Computed values

1. rhombohedral barium titanate: PBEsol static dielectric constant κ 62.5; vs experimental value: static permittivity = 500 (trigonal perovskite, 173 to 203 K, approximate, below 100 MHz)
2. Hf3ZrSe7Te, ultrathin sheet, +4.8% biaxial strain in its plane: PBEsol ionization energy 5.44 eV
3. Ba2Pd7Hg3O14 [C2/m, monoclinic]: WC calculated band gap Eg 0.00 eV
4. LaYGa2O6 [R32]: r2SCAN (remark: doubtful: it includes the strain energy of another functional's geometry) ΔHf -2.94 eV per atom